AgCuCl6 (R-3), at 4.5 GPa by GGA-PBEsol -> reflectance at 589 nm 55.56 %, refractive index at 589 nm 1.293, extinction coefficient at 589 nm 2.526, refractive index at 193 nm 2.056, extinction coefficient at 193 nm 0.335
W4SO7 (R3) by revTPSS -> reflectance at 589 nm 55.02 %, refractive index at 589 nm 1.930, extinction coefficient at 589 nm 2.929, refractive index at 193 nm 2.056, extinction coefficient at 193 nm 1.457
Nb4CdGaC2 (P-6m2) by GGA-PBEsol -> reflectance at 589 nm 43.31 %, refractive index at 589 nm 3.349, extinction coefficient at 589 nm 2.171, refractive index at 193 nm 1.944, extinction coefficient at 193 nm 2.421
AlB5N5As (P-6m2) by r²SCAN+D3(BJ) -> reflectance at 589 nm 18.21 %, refractive index at 589 nm 2.363, extinction coefficient at 589 nm 0.496, refractive index at 193 nm 1.753, extinction coefficient at 193 nm 0.657
Mg2Y3 (P4/mmm) by revTPSS -> reflectance at 589 nm 56.24 %, refractive index at 589 nm 2.583, extinction coefficient at 589 nm 3.282, extinction coefficient at 193 nm 1.980
A15 trimolybdenum silicide (Pm-3n), +1.5% biaxial strain parallel to (001) by GGA-PBEsol -> reflectance at 589 nm 56.72 %, refractive index at 589 nm 4.171, extinction coefficient at 589 nm 3.436, refractive index at 193 nm 1.658, extinction coefficient at 193 nm 2.693
Ca2GeSe4 (Cmmm) by mBJ -> reflectance at 589 nm 20.61 %, refractive index at 589 nm 2.577, extinction coefficient at 589 nm 0.434, refractive index at 193 nm 2.115, extinction coefficient at 193 nm 2.252
TaTi3C2Ge2 (Pmm2), ε = +1.6% along [001], all other strain components zero by r²SCAN -> reflectance at 589 nm 46.69 %, refractive index at 589 nm 3.610, extinction coefficient at 589 nm 2.416, refractive index at 193 nm 1.599, extinction coefficient at 193 nm 2.421
MgNbCo4Ga2 (P4/mmm) by GGA-PBEsol -> reflectance at 589 nm 51.63 %, refractive index at 589 nm 3.369, refractive index at 193 nm 1.897, extinction coefficient at 193 nm 2.011
Nb3MoRu2 (P4/mmm), [001] axis strained uniaxially by +1.5% by MS0 -> reflectance at 589 nm 63.31 %, refractive index at 589 nm 4.408, extinction coefficient at 589 nm 4.337, refractive index at 193 nm 0.964, extinction coefficient at 193 nm 3.136
HfZr2PtAu2Al3 (Amm2), -4.5% biaxial strain parallel to (001) by rSCAN -> reflectance at 589 nm 52.14 %, refractive index at 589 nm 3.545, extinction coefficient at 589 nm 2.995, refractive index at 193 nm 1.970, extinction coefficient at 193 nm 2.127
Ta2Zn (Fmmm), [010] axis strained uniaxially by +2% by OFR2 -> reflectance at 589 nm 52.95 %, refractive index at 589 nm 3.086, extinction coefficient at 589 nm 3.089, refractive index at 193 nm 1.444, extinction coefficient at 193 nm 2.528
Nb4LiAlC2 (P-6m2) by GGA-PBEsol -> reflectance at 589 nm 44.79 %, refractive index at 589 nm 3.130, extinction coefficient at 589 nm 2.370, refractive index at 193 nm 1.972, extinction coefficient at 193 nm 2.007
WNi3 (P63/mmc) by LDA -> reflectance at 589 nm 65.80 %, refractive index at 589 nm 5.163, extinction coefficient at 589 nm 4.734, refractive index at 193 nm 1.087, extinction coefficient at 193 nm 2.244
LaCo2SiN (Cmcm), lattice fixed to that of LaMn2SiN by r²SCAN -> reflectance at 589 nm 49.66 %, refractive index at 589 nm 2.382, extinction coefficient at 589 nm 2.737, refractive index at 193 nm 1.663, extinction coefficient at 193 nm 1.601
MoSn2S2Se4 (P3m1), P = 4.5 GPa by r²SCAN+rVV10 -> reflectance at 589 nm 29.99 %, refractive index at 589 nm 3.273, extinction coefficient at 589 nm 0.664, refractive index at 193 nm 2.143, extinction coefficient at 193 nm 2.375